CaF2-type NiSi₂, (111) surface plane, 15.6 Å thick film by DFT (r2SCAN) (remark: doubtful: it includes the strain energy of another functional's geometry) => surface energy 1.1 J/m2
Zn₅S₃Se₂ (space group R3m, No. 160), (112̄0) surface plane, 5.8 Å thick film by DFT-PBEsol => surface energy 0.5 J/m2
rock-salt CdSe, (001) surface plane, 14.3 Å thick film by DFT-PBEsol (remark: doubtful: it includes the strain energy of another functional's geometry) => surface energy 0.4 J/m2
Ga₂PAs (space group P3m1, No. 156), (112̄0) surface plane, 3.9 Å thick film by r²SCAN+SOC (remark: doubtful: it includes the strain energy of another functional's geometry) => surface energy 0.6 J/m2
rock-salt ScSb, (001) surface plane, 11.8 Å thick film by DFT-PBEsol (remark: doubtful: it includes the strain energy of another functional's geometry) => surface energy 0.7 J/m2
NbW (space group Cmmm, No. 65), (010) surface plane, 9.0 Å thick film by r²SCAN+SOC => surface energy 2.8 J/m2
CoCu₃ (space group Fm3̄m, No. 225), (110) surface plane, 6.1 Å thick film by DFT-PBE => surface energy 1.5 J/m2
TaWMo (space group Fmm2, No. 42), (010) surface plane, 9.2 Å thick film by DFT-PBE => surface energy 2.8 J/m2
NaMoO₂ (space group R3̄m, No. 166), (112̄0) surface plane, 7.1 Å thick film by DFT-PBE (remark: doubtful: it includes the strain energy of another functional's geometry) => surface energy 1.0 J/m2
Hf₂TiN₃ (space group Immm, No. 71), (001) surface plane, 4.7 Å thick film by DFT-PBEsol => surface energy 3.2 J/m2
GaAlO₃ (space group R3̄, No. 148), (0001) surface plane, 13.4 Å thick film by DFT-PBE => surface energy 0.9 J/m2
BeZn2S2Se (space group Imm2), (010) surface, 11.1 Å film by DFT (r2SCAN) => surface energy 0.6 J/m2
NaCl, (110) surface plane, 14.1 Å thick film by DFT-PBE => surface energy 0.3 J/m2; vs measured: NaCl (Fm-3m): surface energy 0.3 J/m² (experimental)
galena (PbS) (space group Fm3̄m, No. 225), (001) surface plane, 11.8 Å thick film by DFT-PBE (remark: doubtful: it includes the strain energy of another functional's geometry) => surface energy 0.2 J/m2
PtNiGeSi (space group Pmn2₁, No. 31), (100) surface plane, 8.7 Å thick film by PET-OMat-S (machine-learned potential) => surface energy 1.3 J/m2
marcasite-type FeP2 (space group Pnnm), (010) surface, 11.2 Å film by LAK (remark: doubtful: it includes the strain energy of another functional's geometry) => surface energy 1.5 J/m2
TaMo (space group Cmmm, No. 65), (010) surface plane, 11.7 Å thick film by EAM (force field) => surface energy 2.2 J/m2
MgO, (001) surface plane, 10.5 Å thick film by rigid-ion Morse (force field) => surface energy 1.1 J/m2; vs measured: surface energy 1.2 J/m² ((001) face, extrapolated to 0 K, cleavage or contact angle)
LaO (space group Fm-3m), (110) surface, 5.4 Å film by DFT-PBE (remark: doubtful: it includes the strain energy of another functional's geometry) => surface energy 1.3 J/m2
SnSi₂CGe₂ (space group I4̄m2, No. 119), (100) surface plane, 5.5 Å thick film by DFT-PBEsol => surface energy 0.7 J/m2
HfZrIn₂ (space group P2₁/m, No. 11), (010) surface plane, 10.2 Å thick film by DFT-PBEsol => surface energy 1.5 J/m2
BaSi (space group Cmcm), (100) surface, 5.0 Å film by PBE+D3 (remark: doubtful: it includes the strain energy of another functional's geometry) => surface energy 0.8 J/m2
BaFe₂PAs (space group I4mm, No. 107), (100) surface plane, 3.8 Å thick film by DFT (LDA) (remark: doubtful: it includes the strain energy of another functional's geometry) => surface energy 1.6 J/m2
Mg3H2Cl4 (space group I4/mmm), (100) surface, 14.6 Å film by DFT-PBE (remark: doubtful: it includes the strain energy of another functional's geometry) => surface energy 0.1 J/m2
AlBN₂ (space group P3m1, No. 156), (112̄0) surface plane, 7.1 Å thick film by DFT-PBEsol => surface energy 1.1 J/m2
VN (space group P6₃/mmc, No. 194), (101̄0) surface plane, 7.1 Å thick film by DFT (r2SCAN) (remark: doubtful: it includes the strain energy of another functional's geometry) => surface energy 2.3 J/m2
Sc₂InN₃ (space group Immm, No. 71), (001) surface plane, 9.6 Å thick film by DFT-PBEsol => surface energy 2.7 J/m2
Hf₂VCN₂ (space group Imm2, No. 44), (010) surface plane, 4.4 Å thick film by DFT-PBEsol (remark: not the ground state; doubtful) => surface energy 1.7 J/m2
B₆N₃AsP₂ (space group P31m, No. 157), (101̄0) surface plane, 13.0 Å thick film by DFT-PBE (remark: doubtful: it includes the strain energy of another functional's geometry) => surface energy -0.5 J/m2
alpha-ZrSi (space group Pnma, No. 62), (001) surface plane, 10.6 Å thick film by r²SCAN+rVV10 (remark: doubtful: it includes the strain energy of another functional's geometry) => surface energy 2.6 J/m2
Zr2N (space group P42/mnm), (100) surface, 8.1 Å film by DFT-PBEsol => surface energy 2.6 J/m2
bcc Cr, (001) surface plane, 9.8 Å thick film by DFT-PBEsol (remark: doubtful) => surface energy 3.7 J/m2; vs measured: Cr (Im-3m): mean surface energy 2.3 J/m² (solid at melting point)